Calculated properties

Task: estimate the optB88-vdW//r²SCAN+rVV10 result for the reaction Ru(cymene)(chd) → C16H21Ru* + H* (by C-H scission; Ru(cymene)(chd) = (1,3-cyclohexadiene)(p-cymene)ruthenium) on clean C54-TiSi2(001) surface (cell footprint 1.57 nm²) (remark: not checked against measurements; the slab has a lower form).
Answer: adsorbed-product state energy with respect to the isolated reactants -3.25 eV

Task: estimate the ωB97M-V without VV10//ωB97X-D3(BJ) result for gaseous SnMe3(acac) (name: (acetylacetonato)trimethyltin).
Answer: μ 1.72 D

Q: What does LAK ΔSCF on r²SCAN geometries give for a Zn atom (neighbours O at 1.98, 2.00 and 2.12 Å; H at 1.62 Å; nearest metal In at 3.02 Å; 1.62 Å from the defect) at an O vacancy holding one H (charge +1; as H on metal; the missing O was bonded to 3 In and 1 Zn; nearest metals In at 1.9 Å, Zn at 2.0 Å, In at 2.5 Å, In at 3.1 Å and Zn at 3.5 Å) in amorphous phase of In-Ga-Zn-O with 4:2:3 cation stoichiometry (remark: not checked against measurements; a learned potential made the glass; without the cell's charged background, about 0.2 eV higher per unit of positive charge)?
A: The ΔBE(Zn 2p) relative to the Zn mean in the defect-free film is 0.51 eV.

Task: estimate the PBE0-D3(BJ) on r²SCAN+rVV10 geometries result for the reaction Si-O + H2 → Si-H + H-O of one molecule with one Si-O bond in organosilicate glass (SiCOH) with one methyl group to three Si (modelled as Si30C10O55H30) (at one 1.6 Å bond picked as typical, with the attacked Si bonded to 4 O, and the leaving O to 2 Si at an angle of 164° to the bond) (remark: the glass is a bond-switching model).
Answer: calculated band gap Eg at Γ of the pristine host (no molecule present) 8.00 eV, calculated supercell band gap at Γ with the unreacted molecule nearby 8.05 eV, calculated supercell bandgap at the Γ point in the transition state 7.15 eV and calculated product-state energy gap of the cell at the Gamma point 7.92 eV